First-principles data

formula, symmetry, case, functional, remark, result
Cl6InLiRb2, Fm-3m, -, MACE-MPA-0 (machine-learned potential), -, formation enthalpy -1.74 eV/atom
PtSSe, P2/m, "Sb_Se, 12.5% Sb-doped", PBE+D3(BJ), -, cell parameter a 4.829 Å; lattice parameter b 3.681 Å; lattice parameter c 6.384 Å; average distance from the impurity site to the 3 nearest atoms 2.643 Å; ΔV_atom/V_atom 1.374 %
TiSnS4, C2/m, "sheet, 1 layer", PBE+D3(BJ), -, formation enthalpy -0.80 eV/atom
AsGaInN, R3m, "V_Ga^{×}, 28 atoms per supercell, pure elements as reference", optB88-vdW, doubtful: it includes the strain energy of another functional's geometry, energy of formation 1.67 eV